Simulation summary

1. Ca2Pd6Sn (P-3m1): r2SCAN meta-GGA resistivity times mean free path along worst axis 22.5 ×10⁻¹⁶ Ω m²